Relaxed structures from a DFT study of an O vacancy holding one H in amorphous In-W oxide (In:W = 5:1)

They can include metastable forms and reference structures, such as a clean host or a free molecule. Learned potentials proposed many of the starting structures, and made any amorphous part.

A periodic cell (HIn50O104W10, charge +1), relaxed in r2SCAN:
165
Lattice="13.1703 0 0 0 13.1703 0 0 0 13.1703" pbc="T T T"
In 7.79 3.87 0.004
In 0.981 3.927 0.296
O 8.222 0.043 0.447
O 4.233 2.437 0.415
In 2.56 6.854 0.398
O 7.261 10.35 0.471
O 2.609 12.941 0.528
O 0.578 6.064 0.589
In 5.996 8.669 0.629
In 2.999 10.824 0.727
O 5.924 4.479 0.769
O 11.054 5.912 0.81
O 4.519 7.211 0.842
O 10.051 8.84 0.94
In 10.697 3.74 1.056
In 9.094 6.782 1.092
In 6.182 11.963 1.326
O 4.82 10.284 1.637
O 7.162 7.316 1.725
O 0.389 0.627 1.837
O 8.891 4.634 1.758
O 1.321 10.512 1.826
O 7.474 2.331 1.945
O 1.982 2.925 1.857
O 12.575 3.773 1.871
O 10.508 1.86 2.037
In 5.434 2.679 2.057
O 2.105 7.957 2.101
O 11.615 10.814 2.188
O 3.622 4.959 2.34
In 5.536 6.042 2.322
O 4.859 0.22 2.379
In 2.728 0.924 2.401
In 12.512 6.069 2.41
O 12.665 8.341 2.451
In 8.843 0.854 2.716
W 10.938 9.223 2.693
O 10.117 7.385 2.927
In 0.118 11.969 2.885
In 12.352 2.013 3.101
O 9.173 10.156 3.08
O 7.315 12.472 3.092
W 2.385 4.066 3.33
O 1.177 5.335 3.262
W 1.263 8.94 3.318
O 3.856 2.461 3.514
In 8.1 3.789 3.511
O 6.059 4.259 3.622
O 2.956 9.633 3.909
O 5.162 7.183 4.08
In 4.942 9.251 4.139
O 2.143 13.024 4.095
O 1.012 2.74 4.213
O 9.582 12.626 4.23
O 12.52 0.178 4.263
O 6.802 10.12 4.323
O 0.598 10.492 4.303
O 12.014 5.7 4.418
W 8.349 11.121 4.353
In 5.511 12.997 4.352
O 11.215 9.269 4.451
O 8.614 2.021 4.555
O 0.995 7.833 4.687
In 10.142 6.467 4.759
O 11.519 2.772 4.875
O 9.043 4.79 5.049
O 3.007 4.377 5.082
In 4.91 3.351 5.185
In 2.484 11.234 5.271
O 4.574 11.401 5.285
O 5.775 1.532 5.506
In 1.024 1.049 5.589
In 12.926 4.189 5.607
O 9.125 10.595 5.831
O 7.093 12.314 5.84
In 11.094 13.008 5.752
In 9.918 3.152 6.117
In 5.126 6.712 6.118
O 9.701 7.794 6.174
In 7.702 1.139 6.264
O 5.039 8.895 6.338
In 10.822 9.476 6.568
O 4.948 4.61 6.848
In 1.085 7.72 6.815
O 2.011 9.692 6.788
O 11.749 11.3 6.767
O 1.772 12.497 6.836
O 12.581 0.761 6.915
O 1.214 3.049 6.88
O 7.035 6.39 6.923
O 3.124 6.854 6.937
In 5.973 10.774 6.877
O 9.672 0.775 7.052
O 8.115 3.009 7.195
In 2.517 4.791 7.21
O 0.453 5.739 7.154
O 11.548 3.825 7.33
In 0.384 10.848 7.608
In 6.893 4.527 7.84
In 8.496 7.566 7.792
O 12.601 8.794 7.753
O 7.438 9.581 7.862
In 3.7 8.923 7.973
O 4.251 1.024 8.132
In 12.864 2.203 8.266
O 9.907 9.327 8.565
O 4.509 10.881 8.562
O 10.322 6.589 8.711
In 12.026 5.247 8.768
In 2.531 12.852 8.782
O 8.564 11.839 8.889
O 6.07 2.935 8.97
In 9.884 0.282 9.069
O 5.162 7.641 9.139
O 2.186 8.222 9.211
O 1.372 1.308 9.296
O 2.524 4.719 9.323
O 1.358 11.191 9.422
W 8.297 10.172 9.468
W 5.128 1.595 9.561
O 11.007 1.957 9.611
In 11.47 8.235 9.581
O 7.375 5.544 9.659
O 11.461 12.225 9.849
O 12.978 3.535 9.906
O 7.944 7.93 9.868
O 6.374 0.408 10.112
O 13.015 6.539 10.181
In 1.862 3.012 10.338
In 1.988 6.434 10.344
O 10.62 4.532 10.367
W 6.206 6.962 10.389
O 6.763 10.404 10.398
O 3.798 13.132 10.494
In 9.271 6.153 10.612
In 1.822 9.633 10.745
In 5 11.407 10.673
O 4.089 2.553 10.799
O 12.567 9.681 10.86
O 9.474 10.112 10.923
O 8.998 0.652 10.979
O 5.16 5.63 11.06
W 11.291 2.953 11.177
W 11.997 11.35 11.294
O 10.726 7.481 11.423
H 7.533 12.061 11.499
O 6.146 8.075 11.774
O 1.856 7.88 11.89
O 3.438 10.48 11.854
O 0.335 12.039 11.949
W 7.581 0.516 12.028
O 12.107 1.55 12.04
O 6.834 2.244 12.082
In 12.23 6.329 12.239
O 1.729 2.228 12.279
O 12.382 4.136 12.273
O 2.559 5.014 12.27
In 3.846 0.855 12.406
O 9.837 3.057 12.372
In 4.497 4.177 12.409
O 8.346 5.78 12.442
O 10.869 11.514 12.648
O 5.664 12.82 12.573
In 0.583 0.655 12.979
In 9.155 10.283 12.954

A periodic cell (HIn50O104W10, charge +1), relaxed in HSE06:
165
Lattice="13.1703 0 0 0 13.1703 0 0 0 13.1703" pbc="T T T"
In 0.996 3.942 0.309
O 8.316 0.089 0.449
O 4.267 2.445 0.401
In 2.559 6.883 0.357
O 7.277 10.345 0.495
O 2.62 12.976 0.504
O 0.584 6.074 0.583
In 5.988 8.664 0.602
In 2.973 10.86 0.68
O 5.928 4.51 0.763
O 11.066 5.908 0.848
O 4.502 7.206 0.86
O 10.071 8.835 0.959
In 10.696 3.739 1.077
In 9.101 6.786 1.116
In 6.155 11.928 1.346
O 4.79 10.277 1.475
O 8.878 4.615 1.738
O 7.152 7.313 1.695
O 0.384 0.614 1.84
O 1.329 10.539 1.821
O 2.005 2.905 1.862
O 12.586 3.755 1.853
O 7.429 2.313 2.017
O 2.085 7.997 2.048
O 10.495 1.88 2.077
In 5.426 2.775 2.051
O 11.613 10.808 2.2
In 5.532 6.065 2.33
O 4.778 0.055 2.444
In 2.749 0.888 2.425
O 3.668 4.901 2.411
In 12.554 6.064 2.408
O 12.665 8.346 2.469
In 8.833 0.861 2.733
W 10.957 9.219 2.704
O 10.084 7.414 2.946
In 0.097 11.975 2.889
In 12.352 2.012 3.105
O 9.182 10.182 3.067
O 7.321 12.484 3.074
W 2.398 4.018 3.345
O 1.21 5.295 3.258
W 1.3 8.972 3.293
O 3.893 2.423 3.504
In 8.097 3.785 3.503
O 6.074 4.282 3.639
O 2.989 9.654 3.878
O 5.18 7.175 4.104
O 2.11 13.024 4.116
O 1.026 2.706 4.208
In 4.943 9.221 4.225
O 6.766 10.156 4.231
O 12.481 0.176 4.262
O 0.618 10.498 4.282
W 8.335 11.114 4.328
O 9.545 12.624 4.272
O 12.033 5.719 4.403
In 5.518 12.964 4.376
O 11.2 9.273 4.454
O 8.644 2.038 4.57
O 1.049 7.854 4.645
In 10.164 6.484 4.755
O 11.537 2.806 4.871
O 9.073 4.805 4.997
O 3.01 4.299 5.103
In 4.936 3.329 5.18
In 2.487 11.245 5.272
O 4.567 11.389 5.343
O 5.804 1.515 5.497
In 0.988 1.037 5.58
In 12.917 4.207 5.61
O 9.073 10.526 5.792
O 7.088 12.294 5.846
In 11.08 12.999 5.774
In 9.918 3.189 6.087
In 5.156 6.67 6.127
In 7.729 1.13 6.249
O 9.753 7.761 6.216
O 5.079 8.862 6.36
In 10.798 9.486 6.582
O 4.995 4.603 6.816
In 1.075 7.721 6.768
O 2.012 9.675 6.765
O 11.753 11.288 6.754
O 1.741 12.484 6.841
O 12.562 0.789 6.906
O 1.177 3.075 6.875
O 3.129 6.837 6.912
In 5.979 10.767 6.905
O 7.058 6.38 6.95
O 9.654 0.729 7.085
O 0.452 5.76 7.132
O 8.136 3.012 7.176
In 2.488 4.795 7.199
O 11.53 3.854 7.324
In 0.388 10.822 7.586
O 12.602 8.794 7.741
In 8.5 7.577 7.798
In 6.915 4.511 7.85
In 3.697 8.875 7.943
O 7.436 9.584 7.889
O 4.213 0.959 8.136
In 12.841 2.227 8.253
O 4.51 10.803 8.542
O 9.9 9.327 8.59
O 10.317 6.599 8.732
In 11.999 5.253 8.775
In 2.467 12.886 8.793
O 6.01 2.909 8.898
O 8.587 11.816 8.945
In 9.861 0.301 9.105
O 5.147 7.584 9.142
O 2.187 8.22 9.19
O 1.349 1.345 9.291
O 2.502 4.723 9.316
O 1.339 11.195 9.402
W 5.098 1.58 9.537
W 8.278 10.165 9.504
O 11.015 1.964 9.638
In 11.472 8.236 9.579
O 7.387 5.529 9.668
O 12.968 3.548 9.889
O 7.918 7.915 9.866
O 11.447 12.238 9.875
O 6.349 0.456 10.124
O 13.002 6.54 10.167
In 1.84 3.028 10.343
In 1.954 6.441 10.307
O 10.62 4.538 10.377
W 6.204 6.939 10.383
O 6.734 10.434 10.398
O 3.797 13.103 10.502
In 9.28 6.163 10.615
In 4.929 11.344 10.592
In 1.804 9.621 10.704
O 4.086 2.528 10.79
O 12.576 9.709 10.844
O 8.97 0.676 10.979
O 9.392 10.05 10.97
O 5.199 5.595 11.064
W 11.316 2.972 11.185
W 12.025 11.372 11.294
O 10.752 7.474 11.418
H 7.517 12.109 11.519
O 1.857 7.872 11.847
O 6.109 8.054 11.755
O 3.387 10.487 11.807
O 0.334 12.091 11.954
W 7.597 0.547 12.082
O 12.132 1.592 12.054
O 6.892 2.291 12.115
O 1.718 2.275 12.278
O 12.418 4.163 12.251
O 2.578 5.028 12.296
In 12.22 6.319 12.252
In 3.908 0.85 12.41
O 9.882 3.086 12.382
In 4.496 4.18 12.41
O 8.378 5.813 12.448
O 10.883 11.475 12.623
O 5.728 12.91 12.653
In 0.608 0.696 12.995
In 9.165 10.276 12.997
In 7.791 3.926 13.147

A periodic cell (HIn50O104W10, charge +1), relaxed in r2SCAN:
165
Lattice="13.1703 0 0 0 13.1703 0 0 0 13.1703" pbc="T T T"
O 7.396 0.184 0.021
In 7.224 5.05 0.154
In 1.048 3.816 0.281
In 2.575 6.792 0.397
O 2.683 12.894 0.472
In 6.014 8.608 0.644
O 7.347 10.269 0.589
In 3.027 10.685 0.795
O 5.401 4.337 0.925
O 0.752 5.903 0.885
O 11.169 5.899 0.882
O 4.508 7.189 0.851
O 10.204 8.88 0.949
In 10.547 3.729 1.102
In 9.294 6.921 1.118
In 6.213 11.909 1.365
O 7.087 6.953 1.484
O 2.376 2.94 1.661
O 8.768 4.74 1.677
O 2.216 8.436 1.67
O 0.405 0.596 1.801
O 12.553 3.636 1.758
O 4.887 10.195 1.761
In 5.433 2.362 1.881
O 1.284 10.675 1.855
O 10.421 1.876 2.125
O 7.421 2.269 2.235
O 11.611 10.866 2.304
O 4.84 0.177 2.391
In 5.27 6.003 2.447
O 12.693 8.338 2.4
In 2.602 0.862 2.473
O 3.2 5.272 2.501
In 12.59 5.902 2.528
W 11.022 9.237 2.758
In 8.834 0.919 3.005
O 9.972 7.52 2.997
In 0.126 11.988 2.987
In 12.354 1.953 3.062
O 9.247 10.186 3.145
O 7.363 12.439 3.1
W 1.316 8.98 3.157
O 4.021 2.512 3.436
W 2.436 3.896 3.383
In 8.027 3.856 3.517
O 0.895 4.749 3.742
O 6.073 4.505 3.775
O 1.359 2.218 3.887
O 2.979 9.613 3.868
O 5.155 7.262 4.083
In 4.981 9.319 4.118
O 2.09 12.789 4.074
O 12.469 0.171 4.308
O 1.206 7.618 4.343
O 0.597 10.321 4.279
O 6.884 10.058 4.378
W 8.394 11.107 4.429
O 9.601 12.642 4.35
In 5.581 12.976 4.378
O 11.93 5.909 4.485
O 11.301 9.185 4.511
O 8.525 2.083 4.755
O 11.599 2.848 4.799
In 10.015 6.556 4.798
O 9.1 4.774 4.999
O 3.103 4.181 5.099
In 5.067 3.335 5.193
In 2.531 11.128 5.301
O 4.623 11.351 5.277
In 1.037 0.961 5.593
O 5.735 1.467 5.586
In 12.864 4.3 5.592
O 7.13 12.269 5.839
O 9.195 10.604 5.901
In 11.087 12.955 5.877
In 9.899 3.11 6.103
In 5.213 6.686 6.088
O 9.598 7.866 6.23
O 5.089 8.848 6.354
In 7.603 1.12 6.547
In 1.083 7.64 6.472
In 10.859 9.441 6.618
O 1.173 2.995 6.721
O 2.035 9.553 6.744
O 11.84 11.239 6.777
O 1.819 12.41 6.838
O 12.619 0.706 6.933
O 5.008 4.627 6.852
O 3.134 6.82 6.882
In 6.009 10.72 6.903
O 0.521 5.707 7.031
O 7.089 6.414 6.969
O 9.698 0.878 7.097
In 2.57 4.717 7.168
O 8.13 3.068 7.32
O 11.529 3.822 7.297
O 12.682 8.702 7.641
In 0.456 10.748 7.635
In 8.501 7.587 7.924
In 6.915 4.578 7.959
In 3.683 8.731 7.955
O 7.505 9.671 7.988
O 3.937 1.329 8.203
In 12.879 2.186 8.232
O 6.586 0.552 8.471
O 9.988 9.352 8.644
O 4.593 10.57 8.581
In 12.065 5.256 8.687
O 10.343 6.644 8.707
In 2.542 12.85 8.794
O 8.806 11.905 8.869
In 9.713 0.592 9.166
O 5.967 3.117 9.191
O 5.281 7.336 9.233
W 5.326 1.485 9.328
O 2.641 4.657 9.258
O 1.267 1.175 9.377
O 1.501 11.075 9.392
O 2.486 8.156 9.525
W 8.426 10.311 9.512
In 11.594 8.211 9.551
O 11.125 1.995 9.687
O 7.587 5.716 9.66
O 13.153 3.583 9.769
O 13.066 6.592 9.937
O 7.978 8.13 10.025
O 11.265 12.427 10.002
In 1.982 2.897 10.249
O 10.767 4.568 10.296
In 1.949 6.302 10.311
O 4.15 12.933 10.261
W 6.406 7.079 10.538
O 6.963 10.741 10.496
In 9.493 6.151 10.642
O 8.388 1.1 10.729
O 12.502 9.777 10.745
In 4.842 10.862 10.656
O 4.034 2.439 10.766
In 1.571 9.503 10.829
O 9.682 10.303 10.992
W 11.56 3.068 11.182
W 11.748 11.381 11.322
O 10.951 7.476 11.459
O 5.735 5.655 11.564
O 5.914 8.406 11.697
O 3.207 10.226 11.915
O 0.156 12.003 11.901
W 7.188 1.51 11.974
O 1.323 7.632 11.989
O 12.4 1.708 12.062
O 7.336 3.28 12.149
In 4.534 3.982 12.137
O 12.7 4.357 12.11
In 3.809 0.691 12.152
O 2.669 5.021 12.17
H 6.098 12.32 12.221
O 1.916 2.125 12.28
O 10.163 3.132 12.323
O 8.398 6.438 12.367
In 12.524 6.504 12.36
O 5.236 11.992 12.538
O 10.792 11.656 12.815
In 0.696 0.533 12.944
O 5.298 1.874 12.991
In 9.207 10.278 13.019

A periodic cell (HIn50O104W10, charge +1), relaxed in HSE06:
165
Lattice="13.1703 0 0 0 13.1703 0 0 0 13.1703" pbc="T T T"
In 7.231 5.055 0.16
In 1.041 3.817 0.276
In 2.583 6.792 0.348
O 2.679 12.947 0.455
O 7.344 10.27 0.585
In 5.998 8.612 0.658
In 3.045 10.798 0.737
O 5.418 4.346 0.928
O 0.763 5.888 0.865
O 11.179 5.889 0.904
O 4.489 7.196 0.887
O 10.218 8.861 0.961
In 10.546 3.714 1.109
In 9.303 6.908 1.147
In 6.209 11.898 1.355
O 7.082 6.954 1.482
O 4.855 10.227 1.644
O 2.336 2.95 1.677
O 12.549 3.613 1.749
O 8.776 4.729 1.682
O 0.412 0.573 1.803
O 2.141 8.261 1.77
In 5.452 2.367 1.874
O 1.358 10.622 1.858
O 10.422 1.869 2.138
O 7.425 2.257 2.255
O 11.649 10.842 2.288
O 4.847 0.161 2.398
O 12.69 8.328 2.446
In 2.61 0.875 2.487
In 12.612 5.878 2.511
In 5.284 6.01 2.462
O 3.25 5.233 2.567
W 11.05 9.233 2.761
In 8.842 0.919 3.023
O 9.952 7.549 3.015
In 0.158 11.962 2.971
In 12.353 1.938 3.063
O 9.263 10.224 3.104
O 7.373 12.457 3.075
W 1.354 8.962 3.199
O 4.023 2.499 3.408
W 2.444 3.879 3.396
In 8.027 3.852 3.513
O 0.916 4.743 3.739
O 6.078 4.481 3.759
O 1.36 2.2 3.897
O 3.014 9.586 3.88
O 5.191 7.236 4.132
O 2.102 12.788 4.063
In 4.987 9.274 4.242
O 6.855 10.094 4.243
O 12.47 0.148 4.291
O 0.627 10.35 4.285
O 11.917 5.867 4.439
O 1.189 7.656 4.418
W 8.382 11.095 4.382
O 9.576 12.632 4.38
In 5.587 12.943 4.373
O 11.282 9.227 4.508
O 8.546 2.088 4.756
O 11.608 2.833 4.805
In 10.03 6.553 4.784
O 9.106 4.78 4.975
O 3.102 4.116 5.123
In 5.077 3.324 5.18
In 2.53 11.135 5.292
O 4.619 11.343 5.313
O 5.765 1.46 5.538
In 1.014 0.954 5.576
In 12.853 4.304 5.581
O 9.133 10.513 5.839
O 7.12 12.247 5.835
In 11.088 12.962 5.867
In 9.898 3.129 6.086
In 5.236 6.662 6.131
O 9.691 7.809 6.273
O 5.133 8.844 6.401
In 7.61 1.115 6.531
In 1.086 7.658 6.527
In 10.845 9.461 6.622
O 1.141 3.014 6.712
O 5.067 4.619 6.821
O 2.05 9.566 6.757
O 11.817 11.253 6.791
O 1.804 12.419 6.824
O 12.607 0.729 6.916
O 3.15 6.818 6.901
O 0.516 5.72 7.003
O 7.11 6.427 7.016
In 6.016 10.751 6.953
O 9.682 0.842 7.11
In 2.526 4.726 7.15
O 8.14 3.065 7.299
O 11.516 3.845 7.285
O 12.683 8.735 7.646
In 0.449 10.759 7.614
In 8.529 7.603 7.929
In 6.949 4.574 7.962
In 3.691 8.742 7.961
O 7.517 9.687 8.003
O 3.912 1.349 8.198
In 12.871 2.207 8.21
O 6.534 0.555 8.446
O 4.599 10.574 8.59
In 12.041 5.258 8.688
O 10.341 6.648 8.742
O 9.982 9.352 8.654
In 2.501 12.884 8.778
O 8.791 11.896 8.946
In 9.723 0.581 9.17
O 5.957 3.112 9.155
O 2.596 4.67 9.233
W 5.301 1.501 9.31
O 5.275 7.325 9.273
O 1.256 1.215 9.356
O 1.475 11.102 9.373
O 2.474 8.171 9.507
W 8.411 10.296 9.546
In 11.594 8.216 9.555
O 11.125 1.99 9.693
O 7.594 5.694 9.69
O 13.133 3.584 9.758
O 13.071 6.606 9.876
O 7.975 8.112 10.017
O 11.245 12.414 10.044
In 1.971 2.919 10.241
O 4.11 12.972 10.245
O 10.762 4.56 10.299
In 1.932 6.318 10.28
W 6.418 7.053 10.544
O 6.934 10.701 10.495
In 4.824 10.936 10.643
O 8.369 1.136 10.69
O 4.023 2.476 10.75
In 9.503 6.146 10.659
In 1.57 9.517 10.799
O 12.503 9.785 10.763
O 9.658 10.263 11.017
W 11.569 3.071 11.169
W 11.742 11.374 11.349
O 10.987 7.452 11.454
O 5.754 5.633 11.568
O 5.965 8.338 11.735
W 7.172 1.53 11.927
O 3.186 10.267 11.876
O 0.122 12.027 11.933
O 1.33 7.625 11.961
In 3.8 0.744 12.134
O 12.412 1.728 12.051
In 4.541 3.994 12.145
O 12.716 4.363 12.09
O 7.34 3.278 12.162
O 2.686 5.029 12.159
H 6.064 12.403 12.243
O 1.907 2.139 12.267
O 10.198 3.135 12.327
O 8.445 6.409 12.398
In 12.527 6.489 12.377
O 5.207 12.035 12.516
O 10.773 11.628 12.823
In 0.687 0.561 12.952
O 5.276 1.912 12.986
In 9.207 10.244 13.046
O 7.346 0.198 13.121

A periodic cell (HIn50O104W10, charge +1), relaxed in r2SCAN:
165
Lattice="13.1703 0 0 0 13.1703 0 0 0 13.1703" pbc="T T T"
O 7.78 0.088 0.187
In 7.819 4.033 0.181
O 4.375 2.337 0.33
In 1 3.929 0.324
In 2.587 6.855 0.38
O 7.351 10.321 0.442
O 2.609 12.956 0.463
O 0.602 6.065 0.626
In 6.014 8.693 0.641
In 2.999 10.843 0.688
O 5.881 4.492 0.829
O 11.071 5.906 0.873
O 4.531 7.234 0.868
O 10.162 8.799 0.986
In 10.694 3.746 1.165
In 9.129 6.837 1.209
In 6.263 12.003 1.206
O 4.859 10.367 1.463
O 0.406 0.621 1.85
O 7.158 7.332 1.763
O 1.36 10.502 1.839
O 2.029 2.916 1.853
O 12.597 3.74 1.898
O 8.924 4.699 1.912
O 7.507 2.389 1.972
O 10.493 1.852 2.107
In 5.44 2.652 2.071
O 2.128 7.931 2.1
O 11.684 10.813 2.247
O 4.898 0.231 2.351
In 2.765 0.903 2.372
O 3.606 4.98 2.392
In 5.517 6.056 2.355
In 12.539 6.078 2.459
O 12.707 8.329 2.505
W 10.991 9.24 2.762
In 8.829 0.906 2.856
In 0.193 11.971 2.925
O 10.143 7.404 3.023
O 7.374 12.492 3.038
In 12.365 1.985 3.132
O 9.239 10.162 3.075
O 1.167 5.293 3.314
W 1.321 8.925 3.326
W 2.397 4.042 3.359
O 3.859 2.449 3.514
In 8.059 3.799 3.624
O 6.029 4.25 3.672
O 3.023 9.632 3.884
O 5.175 7.154 4.132
O 6.799 10.141 4.136
O 2.143 12.99 4.054
O 1.008 2.711 4.234
In 4.981 9.216 4.248
O 12.543 0.16 4.304
O 0.645 10.467 4.327
W 8.35 11.109 4.335
O 9.603 12.598 4.275
In 5.557 12.947 4.308
O 12.005 5.674 4.454
O 11.264 9.276 4.517
O 8.49 2.003 4.672
O 1.073 7.811 4.694
In 10.138 6.438 4.83
O 11.484 2.72 4.912
O 3.012 4.328 5.12
O 9.044 4.764 5.147
In 4.907 3.298 5.231
In 2.518 11.225 5.262
O 4.602 11.389 5.324
O 5.698 1.452 5.535
In 1.014 1.036 5.607
In 12.883 4.154 5.639
O 9.056 10.488 5.813
O 7.122 12.254 5.778
In 11.088 13.017 5.777
In 9.861 3.061 6.175
In 5.147 6.667 6.159
O 9.697 7.765 6.248
O 5.115 8.881 6.381
In 7.544 1.085 6.486
In 10.793 9.47 6.601
In 1.076 7.7 6.823
O 2.027 9.675 6.774
O 11.707 11.301 6.804
O 1.75 12.49 6.8
O 1.175 3.031 6.915
O 4.968 4.583 6.884
O 3.13 6.833 6.944
O 12.568 0.744 6.971
O 9.652 0.828 7.046
O 7.049 6.396 6.986
In 5.972 10.837 6.959
In 2.498 4.766 7.221
O 0.436 5.724 7.177
O 8.065 2.997 7.282
O 11.501 3.807 7.37
In 0.378 10.826 7.562
O 12.598 8.784 7.752
In 6.899 4.544 7.919
In 8.49 7.573 7.882
In 3.693 8.865 7.956
O 7.41 9.616 7.988
O 3.925 1.32 8.114
In 12.813 2.21 8.304
O 6.362 0.317 8.416
O 9.915 9.311 8.607
O 4.539 10.74 8.596
In 11.988 5.243 8.797
O 10.302 6.604 8.783
O 8.723 11.815 8.753
In 2.424 12.916 8.759
In 9.892 0.344 9.049
H 7.058 13.114 8.976
O 6.102 3.002 9.139
O 5.157 7.584 9.128
O 2.144 8.2 9.188
O 2.513 4.722 9.334
O 1.236 1.284 9.415
W 5.094 1.612 9.431
O 1.326 11.196 9.378
W 8.36 10.238 9.504
In 11.498 8.233 9.607
O 10.91 1.993 9.727
O 7.411 5.648 9.701
O 12.943 3.553 9.925
O 11.401 12.311 9.936
O 7.938 8.036 9.986
O 12.984 6.548 10.2
In 1.844 3.019 10.338
In 1.952 6.431 10.339
O 3.883 13.102 10.299
W 6.194 7.025 10.434
O 10.605 4.583 10.455
O 6.919 10.758 10.487
O 8.363 0.574 10.569
In 4.912 11.274 10.646
In 9.277 6.214 10.703
In 1.728 9.621 10.705
O 4.068 2.541 10.753
O 12.552 9.711 10.861
O 9.599 10.238 10.942
O 5.223 5.671 11.156
W 11.283 3.009 11.261
W 11.92 11.361 11.335
O 10.747 7.538 11.482
O 5.999 8.238 11.733
W 7.144 0.817 11.822
O 3.326 10.486 11.798
O 1.823 7.867 11.882
O 0.275 12.048 11.945
O 12.094 1.597 12.112
O 6.952 2.561 12.071
In 3.758 0.855 12.242
O 1.744 2.215 12.281
O 12.42 4.178 12.299
O 2.584 4.997 12.292
In 12.24 6.363 12.299
O 5.582 12.741 12.344
In 4.518 4.132 12.393
O 9.842 3.103 12.463
O 8.357 5.894 12.546
O 10.872 11.548 12.756
In 0.565 0.654 12.99
In 9.245 10.195 12.989

A periodic cell (HIn50O104W10, charge +1), relaxed in HSE06:
165
Lattice="13.1703 0 0 0 13.1703 0 0 0 13.1703" pbc="T T T"
O 7.719 0.112 0.17
In 7.811 4.066 0.187
O 4.442 2.33 0.302
In 1.019 3.939 0.335
In 2.59 6.874 0.346
O 7.364 10.314 0.46
O 2.614 12.986 0.462
O 0.602 6.076 0.611
In 6.015 8.69 0.64
In 2.993 10.878 0.659
O 5.877 4.508 0.837
O 11.084 5.894 0.91
O 4.513 7.249 0.905
O 10.168 8.789 1.005
In 10.694 3.74 1.187
In 9.136 6.832 1.233
In 6.26 12.002 1.191
O 4.853 10.382 1.358
O 7.152 7.317 1.746
O 2.061 2.901 1.847
O 1.384 10.514 1.839
O 0.389 0.604 1.854
O 12.608 3.709 1.875
O 8.921 4.683 1.909
O 7.49 2.384 2.013
O 10.481 1.858 2.141
In 5.441 2.69 2.068
O 2.097 7.942 2.066
O 11.685 10.798 2.25
O 4.876 0.157 2.374
In 2.786 0.878 2.393
In 5.509 6.071 2.37
O 3.632 4.947 2.471
In 12.58 6.078 2.452
O 12.703 8.327 2.526
W 11.007 9.231 2.772
In 8.823 0.913 2.886
In 0.181 11.966 2.925
O 10.111 7.431 3.043
O 7.386 12.494 3.032
In 12.364 1.979 3.136
O 9.245 10.181 3.072
O 1.178 5.238 3.316
W 1.359 8.942 3.313
W 2.406 3.997 3.375
O 3.887 2.424 3.504
In 8.057 3.8 3.627
O 6.04 4.256 3.68
O 3.052 9.625 3.867
O 6.782 10.164 4.108
O 2.123 12.976 4.053
O 1.032 2.657 4.217
O 5.203 7.156 4.161
O 12.514 0.15 4.302
In 4.995 9.204 4.304
O 0.666 10.468 4.307
W 8.346 11.102 4.322
O 9.578 12.599 4.31
In 5.572 12.925 4.314
O 12.014 5.686 4.432
O 11.254 9.288 4.518
O 8.511 2.018 4.687
O 1.112 7.827 4.67
In 10.152 6.445 4.825
O 11.499 2.75 4.908
O 3.009 4.26 5.141
O 9.07 4.769 5.118
In 4.926 3.289 5.227
In 2.522 11.229 5.256
O 4.598 11.384 5.342
O 5.728 1.449 5.507
In 0.982 1.013 5.587
In 12.863 4.179 5.641
O 9.037 10.453 5.784
O 7.115 12.244 5.79
In 11.076 13.001 5.794
In 9.863 3.073 6.161
In 5.163 6.648 6.175
O 9.749 7.74 6.274
O 5.127 8.868 6.407
In 7.555 1.084 6.48
In 10.784 9.478 6.612
In 1.076 7.713 6.796
O 2.032 9.674 6.761
O 11.722 11.292 6.795
O 1.737 12.489 6.792
O 1.131 3.073 6.895
O 5.017 4.581 6.855
O 3.132 6.818 6.937
O 12.554 0.768 6.952
O 7.057 6.4 7.024
In 5.971 10.841 6.977
O 9.646 0.809 7.072
In 2.454 4.78 7.21
O 0.426 5.756 7.162
O 8.075 3.001 7.269
O 11.483 3.831 7.368
In 0.385 10.81 7.554
O 12.602 8.79 7.748
In 6.917 4.538 7.926
In 8.502 7.586 7.877
In 3.698 8.862 7.952
O 7.417 9.623 7.982
O 3.921 1.309 8.116
In 12.8 2.233 8.277
O 6.351 0.328 8.426
O 9.908 9.309 8.615
O 4.539 10.727 8.592
In 2.396 12.94 8.748
In 11.965 5.248 8.808
O 10.296 6.605 8.802
O 8.728 11.802 8.813
H 7.043 13.142 8.996
In 9.868 0.352 9.078
O 6.074 2.997 9.117
O 5.133 7.573 9.163
O 2.138 8.221 9.161
O 2.471 4.733 9.329
O 1.228 1.318 9.371
W 5.077 1.618 9.43
O 1.318 11.209 9.363
W 8.33 10.225 9.521
In 11.487 8.236 9.609
O 7.41 5.625 9.726
O 10.891 1.995 9.756
O 12.927 3.55 9.904
O 7.916 8.013 9.96
O 11.38 12.312 9.965
O 12.972 6.552 10.19
In 1.823 3.024 10.331
In 1.921 6.456 10.29
O 3.853 13.116 10.287
W 6.194 7.002 10.434
O 10.617 4.591 10.477
O 6.871 10.732 10.459
O 8.321 0.588 10.573
In 4.888 11.304 10.629
O 4.05 2.551 10.735
In 9.277 6.212 10.706
In 1.74 9.629 10.677
O 12.559 9.734 10.851
O 9.516 10.165 10.966
O 5.236 5.65 11.156
W 11.302 3.015 11.267
W 11.954 11.378 11.339
O 10.763 7.52 11.479
W 7.106 0.852 11.813
O 1.869 7.864 11.834
O 6.034 8.18 11.754
O 3.299 10.514 11.771
O 0.279 12.092 11.956
O 12.12 1.62 12.108
O 6.995 2.595 12.072
In 3.759 0.87 12.233
O 1.752 2.225 12.269
O 12.463 4.182 12.277
In 12.219 6.332 12.305
O 5.563 12.747 12.32
In 4.523 4.132 12.395
O 2.61 4.994 12.35
O 9.89 3.114 12.476
O 8.404 5.893 12.564
O 10.879 11.502 12.729
In 0.576 0.688 13.012
In 9.248 10.167 13.009
